{"formula": "calcite-type FeBO3", "sg": "#167", "case": "uniaxial [0001] strain of +2%", "xc": "r²SCAN+rVV10", "magnetization M [μB/atom]": 0.00}
{"formula": "CoPtZnO4", "sg": "Imma", "xc": "DFT (PBEsol)", "magnetization M [μB/atom]": 0.41}
{"formula": "Mn5GdP3", "sg": "#63", "xc": "PBE+U", "magnetization M [μB/atom]": 0.22}
{"formula": "BiNi2SbO8", "sg": "#44", "xc": "mBEEF", "magnetization M [μB/atom]": 0.17}
{"formula": "BaOsF6", "sg": "R-3m", "xc": "SCAN+rVV10", "magnetization M [μB/atom]": 0.25}
{"formula": "NiBaS2O8", "sg": "#148", "xc": "PBE0", "magnetization M [μB/atom]": 0.17}
{"formula": "Fe3YBa2O8", "sg": "#123", "case": "biaxially strained by -2.25% in the (100) plane", "xc": "BEEF-vdW", "magnetization M [μB/atom]": 0.88}
{"formula": "FeMn3B3C", "sg": "#6", "case": "biaxially strained by +2.4% in the (001) plane", "xc": "DFT (r2SCAN)", "magnetization M [μB/atom]": 1.07}